First-principles data

Crystal & Space group & System & Method & Remark & Energy of substitution [eV] \\
\hline
GaB2P2Sb & P3m1 & As substituting for P (next to 3 B and 1 Ga), 1 in 8 & PET-OMat-S (machine-learned potential) & - & 0.07 \\
BaMg8Al4 & I4/mmm & Au substituting for Mg (10-fold site), 1 in 32 & r2SCAN+SOC & doubtful: it includes the strain energy of another functional's geometry & -1.23 \\
In5P2AsSb2 & F222 & Ge substituting for In (next to 4 Sb), 1 in 15 & HSE06 & doubtful: it includes the strain energy of another functional's geometry & 1.25 \\
Rh2Si & Pnma & Sn on the Si site, 1 of 8 replaced & AM05 & doubtful: it includes the strain energy of another functional's geometry & 1.76 \\
NbS2Br2 & - & I on the Br site in a sheet, 1 of 12 replaced & HSE06 & - & 0.51 \\
D019 WIr3 & - & Ni on the Ir site, 1 of 18 replaced & r2SCAN & - & 0.57 \\
ScPt2Sn & P6_3/mmc & Zn on the Sn site, 1 of 8 replaced & HSE06 & doubtful & 0.54 \\
bismuth tetroxide & P-1 & Sc on the Bi site (6-fold site), 1 of 12 replaced & rMS-RPBEl & doubtful: it includes the strain energy of another functional's geometry & -3.78 \\
Cs2SrCdAs2 & P-4m2 & P on the As site, 1 of 16 replaced & HSE06 & - & 0.33 \\
Ca4RhAg3 & R-3m & Pd on the Rh site, 1 of 4 replaced & r2SCAN & - & -0.63 \\
Rb2MgCdF6 & Fm-3m & Hg on the Cd site, 1 of 4 replaced & r2SCAN-L & doubtful: it includes the strain energy of another functional's geometry & 2.71 \\
Ti3AlC2 & P63/mmc & P substituting for C, 1 in 16 & PBEsol & - & 0.97 \\
Zr5Ge3N & P6_3/mcm & C on the N site, 1 of 4 replaced & PET-OMat-S (machine-learned potential) & - & 1.62 \\
VIr3 & Pm-3m & As substituting for Ir, 1 in 24 & r2SCAN+SOC & doubtful: it includes the strain energy of another functional's geometry & 1.67 \\
Ba3W2O9 & R-3c & Ga on the W site, 1 of 4 replaced & r2SCAN+rVV10 & - & 8.50 \\
TaMoS3Se & P3m1 & Bi on the Se site (next to 3 Ta), 1 of 6 replaced & HSE06+D3(BJ) & doubtful: it includes the strain energy of another functional's geometry & 1.72 \\
lanthanum cuprate & Cmce & F on the O site (6-fold site), 1 of 16 replaced & PBEsol & - & -0.54 \\
AgHg2BSe4 & I-4 & K on the Ag site, 1 of 4 replaced & r2SCAN+D3(BJ) & doubtful: it includes the strain energy of another functional's geometry & -0.97 \\
bismuth disulfide & C2/m & Sb on the Bi site (site 1 of 2), 1 of 12 replaced & HSE06+D3(BJ) & doubtful: it includes the strain energy of another functional's geometry & 0.37 \\
normal spinel magnesium aluminum oxide & - & Pt on the Mg site, 1 of 8 replaced & r2SCAN & doubtful: the run may have ended in a false, metastable or unconverged electronic or spin state & 9.15 \\
ZrGeO4 & I41/a & Sc substituting for Ge, 1 in 8 & r2SCAN+D3(BJ) & - & -2.31 \\
MgV2P2O10 & C2/m & Al on the vanadium site, 1 of 6 replaced & PBEsol & - & 0.02 \\
Zr7Te & Fm-3m & Cl on the Te site, 1 of 4 replaced & LDA & doubtful: it includes the strain energy of another functional's geometry & 1.66 \\
Sc3InC & R-3m & B on the C site, 1 of 7 replaced & HSE06 & - & 1.75 \\
Sn5S6Se4 & Cm & In on the Sn site (next to 6 S), 1 of 10 replaced & PET-OMat-S+D3(BJ) (machine-learned potential) & - & 0.28 \\
Na2GaI3 & Immm & Br substituting for I (site 2 of 2), 1 in 27 & r2SCAN & - & -0.44 \\
germanium(IV) sulfide & P4_2/nmc & Ru on the Ge site, 1 of 8 replaced & mBEEF & doubtful: it includes the strain energy of another functional's geometry & 1.86 \\
Y2TaPt4Ge3 & C222 & Bi substituting for Ge (5-fold site), 1 in 9 & HSE06 & - & 1.48 \\
Ba2PtInO6 & Fm-3m & C substituting for O, 1 in 24 & PBEsol & - & 5.34 \\
Sc4RhPd3 & P4/mmm & Ni on the Pd site (next to 6 Pd and 8 Sc), 1 of 12 replaced & MACE-MPA-0 (machine-learned potential) & - & 0.84 \\
titanium(IV) sulfide & I4_1/amd & Pd on the Ti site, 1 of 8 replaced & PBEsol & - & 3.75 \\
MgCd2ZnTe4 & Pm & Al on the Zn site, 1 of 4 replaced & PBEsol & doubtful & 0.86 \\